Computed values

Formula & Symmetry & experiment & Functional & Remark & Energy of formation [eV per atom] \\
\hline
ordered Zr$_{0.75}$Ti$_{0.25}$Se$_{2}$ & R$\bar{3}$m & - & rev-vdW-DF2 & - & -1.29 \\
BiCsSn & P6$_{3}$mc & - & PET-MAD-S 1.6 (machine-learned potential) & - & -0.38 \\
PdNi4In & F-43m & - & MACE-MPA-0 (machine-learned potential) & - & -0.07 \\
AgBr$_{5}$ClCsRu & P1 & - & DFT (PBEsol) & - & -0.76 \\
V3Ru & Fm-3m & - & r2SCAN+SOC & - & -0.33 \\
Na2SrCoO4 & I-4 & - & DFT (r2SCAN) & - & -1.84 \\
β-AgAlO$_{2}$ & - & - & DFT-LDA & doubtful: it includes the strain energy of another functional's geometry & -2.13 \\
O$_{4}$S$_{3}$TeZr$_{4}$ & Cm & - & rev-vdW-DF2 & - & -2.46 \\
AlGe$_{5}$Ru$_{4}$ & Amm2 & - & DFT-LDA & doubtful: it includes the strain energy of another functional's geometry & -0.19 \\
Cl$_{6}$LiLuRb$_{2}$ & Fm$\bar{3}$m & - & MACE-MPA-0 (machine-learned potential) & - & -2.22 \\
Ca$_{6}$GaZn$_{5}$ & Cmmm & - & SG4 & doubtful: it includes the strain energy of another functional's geometry & -0.21 \\
Ba$_{4}$CuGe$_{4}$MgO$_{14}$ & P$\bar{4}$ & - & MACE-MPA-0 (machine-learned potential) & - & -2.33 \\
Mo$_{2}$ReTi$_{5}$ & Pmm2 & - & r2SCAN+SOC & - & -0.11 \\
AgAu$_{4}$In & C2 & - & SevenNet-l3i5 (machine-learned potential) & - & -0.11 \\
Li$_{2}$O$_{3}$Si & Cmc2$_{1}$ & formation enthalpy -1649.5 kJ/mol, or -2.8493 eV/atom (single crystal, 298.15 K) & DFT (r2SCAN) & - & -2.78 \\
ordered Ba$_{0.5}$Sr$_{0.5}$Al & Cmcm & - & PET-OMAD-S (machine-learned potential) & - & -0.20 \\
GaInMg$_{6}$Zn & P$\bar{6}$2c & - & DFT (r2SCAN) & - & -0.11 \\
Al$_{3}$CoNi$_{2}$Zr$_{3}$ & P$\bar{6}$2m & - & DFT (PBEsol) & - & -0.63 \\
AuLa$_{2}$ & Pnma & - & DFT (PBEsol) & - & -0.54 \\
CuCo2Sn2 & Pmma & - & PET-OMat-S (machine-learned potential) & - & -0.07 \\
CaSiSr & F$\bar{4}$3m & - & DFT (PBEsol) & - & -0.40 \\
Al$_{3}$Ge$_{2}$PtY$_{3}$ & P$\bar{6}$2m & - & DFT (PBEsol) & - & -0.96 \\
ordered Sr$_{0.5}$Ca$_{0.5}$S & I4$_{1}$/amd & - & DFT-LDA & doubtful: it includes the strain energy of another functional's geometry & -2.29 \\
As$_{4}$Ba$_{3}$In$_{2}$ & C2/m & - & DFT (r2SCAN) & - & -1.05 \\
BiInSn & F$\bar{4}$3m & - & SG4 & doubtful: it includes the strain energy of another functional's geometry & 0.09 \\
Au$_{3}$Cu$_{2}$ & I4/mmm & - & DFT (r2SCAN) & - & -0.05 \\
AuCsSe$_{2}$Te & C2/c & - & hybrid DFT (HSE06) & - & -0.56 \\
Ta2NbW2Mo & I4mm & - & DFT (PBEsol) & - & -0.12 \\
CN$_{2}$VZr$_{2}$ & Imm2 & - & AM05 & doubtful: it includes the strain energy of another functional's geometry & -1.40 \\
F$_{6}$PdRb$_{2}$ & Fm$\bar{3}$m & - & PET-MAD-S 1.6 (machine-learned potential) & - & -2.36 \\
AgAl$_{4}$Co$_{2}$Cu & C222 & - & hybrid DFT (HSE06) & - & -0.18 \\
AuBaO$_{2}$ & C2/m & - & MS1 & doubtful: it includes the strain energy of another functional's geometry & -1.58 \\